Computed values

r2SCAN + harmonic transition-state theory gives an N dangling bond (backed by three Ga) near the interface of Si₃N₄ on the polar faces of GaN (0.9 Å into the GaN from interface 2, the N face, (000-1), of GaN against Si3N4, total charge 0, reaction: N• + H2 → N-H + H) (remark: one path at one site in one model; the released atom ends up bonded, not free; only H's modes are counted; no tunnelling; not checked against measurements) a k_H/k_D for the reverse reaction at 125 °C of 2.8 and a k_H/k_D for the reverse reaction at 400 °C of 1.8.
r2SCAN + harmonic transition-state theory predicts that a normal Si–Si bond in the vicinity of the Si₀.₇₅Ge₀.₂₅(001)/SiO₂ interface (Si₀.₇₅Ge₀.₂₅ at the in-plane lattice constant of Si) (1.6 Å into the Si0.75Ge0.25 from interface 1, total charge 0, reaction: Si-Si + NH3 → Si-NH2 + H-Si) (remark: one path at one site in one model; only H's modes are counted; no tunnelling; not checked against measurements) has a k_H/k_D for the reverse reaction at 125 °C of 1.9 and a k_H/k_D for the reverse reaction at 400 °C of 1.6.
r2SCAN + harmonic transition-state theory predicts that near-interface oxygen vacancy in a-HfO₂/a-InGaZnO₄ (2.0 Å into the amorphous InGaZnO4 from interface 2, total charge +2, reaction: H in the O vacancy + H on a nearby anion → the vacancy + H2) (remark: one path at one site in one model; an end point may not be fully relaxed; a higher saddle may be missing; only H's modes are counted; no tunnelling; not checked against measurements) has a k_H/k_D for the reverse reaction at 125 °C of 1.2 and a k_H/k_D for the reverse reaction at 400 °C of 1.3.
r2SCAN + harmonic transition-state theory gives near-interfacial V_O in model 2 of an amorphous SiO₂/InGaZnO₄ bilayer, both layers amorphous (0.4 Å into the amorphous SiO2 from interface 1, total charge +1, reaction: H in the O vacancy → the vacancy + H on a nearby anion) (remark: one path at one site in one model; may include a change elsewhere in the stack; the products have a lower arrangement; only H's modes are counted; no tunnelling; not checked against measurements) a k_H/k_D for the reverse reaction at 125 °C of 4.8 and a k_H/k_D for the reverse reaction at 400 °C of 2.7.
r2SCAN + harmonic transition-state theory gives near-interface oxygen vacancy in a-Al₂O₃/a-InGaZnO₄ (1.6 Å into the amorphous InGaZnO4 from interface 2, total charge +2, reaction: H in the O vacancy + H on a nearby anion → the vacancy + H2) (remark: one path at one site in one model; an end point may not be fully relaxed; the products have a lower arrangement; only H's modes are counted, with one too many at the saddle; no tunnelling; not checked against measurements) a k_H/k_D for the reverse reaction at 125 °C of 1.6 and a k_H/k_D for the reverse reaction at 400 °C of 1.4.
r2SCAN + harmonic transition-state theory predicts that a Si dangling bond (backed by three Si, a model of the Pb1 centre) near the interface of Si₄O₅N₂ layer on Si(001) (1.0 Å into the Si from interface 2, total charge 0, reaction: Si-H + H2O → Si-OH + H2) (remark: one path at one site in one model; the bonds that change differ from those named; the products have a lower arrangement; only H's modes are counted; no tunnelling; not checked against measurements) has a k_H/k_D for the reverse reaction at 125 °C of 2.5 and a k_H/k_D for the reverse reaction at 400 °C of 2.2.
r2SCAN + harmonic transition-state theory gives a N3≡Si• dangling bond near the Si₃N₄/Al₀.₂₅Ga₀.₇₅N polar-face interfaces (5.1 Å into the amorphous Si3N4 from interface 2, the N face, (000-1), of Al0.25Ga0.75N against Si3N4, total charge 0, reaction: Si-H + H′2 → Si-H′ + HH′) (remark: one path at one site in one model; the products have a lower arrangement; only H's modes are counted; no tunnelling; not checked against measurements) a k_H/k_D for the reverse reaction at 125 °C of 2.8 and a k_H/k_D for the reverse reaction at 400 °C of 2.2.
r2SCAN + harmonic transition-state theory gives regular Zn–O bond near the interface between amorphous InGa₃Zn₂O₈ and amorphous Al₂O₃ on top of it (0.5 Å into the amorphous InGa3Zn2O8 from interface 2, total charge 0, reaction: Zn-O + H2 → Zn-H + H-O) (remark: one path at one site in one model; the H2 is bound to the site; only H's modes are counted, with one too many at the saddle; no tunnelling; not checked against measurements) a k_H/k_D for the reverse reaction at 125 °C of 1.5 and a k_H/k_D for the reverse reaction at 400 °C of 1.2.
r2SCAN + harmonic transition-state theory gives a regular Zn-O bond near the interface of amorphous Al2O3 on amorphous InGaZn4O7 (0.1 Å into the amorphous InGaZn4O7 from interface 2, total charge 0, reaction: Zn-O + H2O → Zn-OH + H-O) (remark: one path at one site in one model; the bonds that change differ from those named; an end point may not be fully relaxed; more than one step, with one saddle converged; the path dips below its end; only H's modes are counted, with one too many at the saddle; no tunnelling; not checked against measurements) a k_H/k_D for the reverse reaction at 125 °C of 1.1 and a k_H/k_D for the reverse reaction at 400 °C of 1.1.
r2SCAN + harmonic transition-state theory gives near-interface oxygen vacancy in a-HfO₂/a-SiO₂ (5.4 Å into the amorphous SiO2 from interface 1, total charge 0, reaction: Si-Si + H2 → Si-H + H-Si) (remark: one path at one site in one model; the products have a lower arrangement; only H's modes are counted; no tunnelling; not checked against measurements) a k_H/k_D for the reverse reaction at 125 °C of 2.8 and a k_H/k_D for the reverse reaction at 400 °C of 2.0.
r2SCAN + harmonic transition-state theory gives an As DB (AsGaIn back-bonded) near Al₂O₃/In₀.₅Ga₀.₅As(001) with As termination (1.3 Å into the In0.5Ga0.5As from interface 1, the upper As-terminated (001) face of In0.5Ga0.5As against Al2O3, total charge 0, reaction: As-H + H2O → As-OH + H2) (remark: one path at one site in one model; an end point may not be fully relaxed; more than one step, with one saddle converged; the path dips below its end; only H's modes are counted; no tunnelling; not checked against measurements) a k_H/k_D for the reverse reaction at 125 °C of 1.7 and a k_H/k_D for the reverse reaction at 400 °C of 1.7.
r2SCAN + harmonic transition-state theory predicts that a Ge dangling bond (backed by two Ge and one Si) near the interface of SiO2 on relaxed Si0.25Ge0.75(001) (0.5 Å into the Si0.25Ge0.75 from interface 2, total charge +1, reaction: Ge-H + H in a bond of the channel → bare Ge + H2) (remark: one path at one site in one model; only H's modes are counted; no tunnelling; the same calculation in HSE06 missed its lab check) has a k_H/k_D for the reverse reaction at 125 °C of 2.6 and a k_H/k_D for the reverse reaction at 400 °C of 2.3.